compound	case	functional	remark	result
S-doped 2H-MoSe$_2$ (P63/mmc, 6.25% of Se sites substituted, 2.0×10²¹ cm⁻³)	layered bulk, periodic dopants (q = 0), undoped r2SCAN+rVV10 cell, w/o SOC	TASK on r2SCAN+rVV10 geometries	not checked against measurements	conduction-band velocity normalised to the undoped value, after correction for supercell folding, at the energy to which one electron per dopant would fill the band 0.96; fraction of spectral weight remaining in the unfolded conduction band at the one-electron-per-dopant filling level 98 %; fraction of conduction-band weight on sulfur at the level one electron per dopant would fill to 0.9 %; wavefunction weight of the undoped conduction band on the replaced atom, at the nominal Fermi level for one electron per impurity atom 1.3 %
Y-doped cubic SrTiO$_3$ (Pm-3m) with 12.5% of the Sr sites substituted (2.1×10²¹ cm⁻³)	periodically repeated neutral dopants, lattice constants fixed at the undoped r2SCAN values, no SOC	r2SCAN meta-GGA	not checked against measurements; forms that distort the whole host were lower	zone-folding-corrected Fermi velocity ratio v$_F$(doped)/v$_F$(undoped band) 0.96; spectral weight of the unfolded band at the Fermi surface 99 %; site-projected band weight on Y (Fermi surface) 0.6 %; projected weight of the undoped band on the atom to be replaced, at the Fermi surface 0.1 %